- alpha-gallia: PBEsol+D3 calculated energy gap 2.71 eV [experiment: band gap = 5.1 eV (α, corundum)]
- In2GaAlS6 [R3]: PBE0@PBE calculated energy gap 2.21 eV
- W2Mo2S3Se5 [Cm], -1% biaxial strain in the (100) plane: r²SCAN+D3(BJ) calculated energy gap 1.02 eV
- TaMoN [P4/nmm]: PBE calculated energy gap 0.00 eV
- caesium lead iodide (CsPbI3) [Pm-3m], on the lattice of RbPbI3: HSE06@PBE calculated energy gap 1.55 eV
- elemental silver (Ag) [C2/m], +1.2% biaxial strain in the (001) plane: rVV10 calculated energy gap 0.00 eV [experiment: unstrained Ag (phase not stated): band gap = 0 eV (a metal, no gap)]
- MoSSe, sheet, +2% biaxial strain in its plane: PBE0@PBE calculated energy gap 2.37 eV
- CdHgZn2S4 [Cm], -3% biaxial strain in the (100) plane, other dimensions held: PBEsol calculated energy gap 0.86 eV
- ZrSnSSe3 [P3m1], on the lattice of TiSnSSe3: LDA calculated energy gap 0.00 eV
- α-tungstic oxide [P4/nmm]: HSE06@PBE calculated energy gap 2.20 eV [experiment: WO3 (P21/c): band gap = 2.8 eV (n-type)]
- ScSb [P63/mmc]: AM05 calculated energy gap 0.00 eV
- CoPt2NiAl4 [Amm2]: BLYP calculated energy gap 0.00 eV
- NbW3S8 [Pmm2], +1.5% shear strain between [100] and [001]: PBE+D3(BJ) calculated energy gap 0.00 eV
- Ga6P4SbAs [Pm]: HSE06@PBE calculated energy gap 1.23 eV
- AgBiCl4 [C2/m]: PBE+D3(BJ) calculated energy gap 1.67 eV
- IrCo4 [I4/mmm]: PW91 calculated energy gap 0.00 eV
- Ti3Hf2C2N3 [Cm], -1.5% biaxial strain in the (010) plane: PBE calculated energy gap 0.00 eV
- Al4TeSeS2 [P3m1]: HSE06@PBE calculated energy gap 0.98 eV
- InGaAl2N4 [Pm]: PBE calculated energy gap 1.58 eV
- La4O3S3 [P2/m]: PW91 calculated energy gap 1.22 eV
- AuAg3 [Cmmm]: revPBE calculated energy gap 0.00 eV
- HfSiO4 [Cmmm], -1.2% biaxial strain in the (100) plane: HSE06@PBE calculated energy gap 3.65 eV [experiment: unstrained HfSiO4 (amorphous): band gap = 6.0 eV]
- 6H-zinc(II) sulfide, -4.5% biaxial strain in the (0001) plane, other dimensions held: HSE06@PBE calculated energy gap 3.49 eV [experiment: unstrained ZnS (6H, P63mc): band gap = 3.84 eV]
- InAl3NAs3 [Cm]: r2SCAN calculated energy gap 0.86 eV